{"formula": "amorphous phase of InGaZnO4 (270 K/ps quench)", "case": "O atom (bonded to 1 In, 1 Ga and 1 Zn; to 2 In, 1 Ga and 1 Zn without the defect; 3.84 Å from the defect) at an O vacancy holding two H (charge 0; as two H on metals; the missing O was bonded to 2 Ga and 1 Zn; nearest metals Zn at 1.8 Å, Ga at 2.0 Å, Ga at 2.2 Å, In at 3.6 Å and Zn at 3.7 Å)", "xc": "DFT-r2SCAN", "remark": "not checked against measurements; a learned potential made the glass; includes a lasting rearrangement of the glass; with the core hole its sign may differ", "O 1s binding energy shift in the initial-state approximation, relative to the O mean in the pristine film [eV]": 0.12, "ΔE_B(O 1s, initial state) with respect to the same site in the defect-free cell [eV]": 0.02}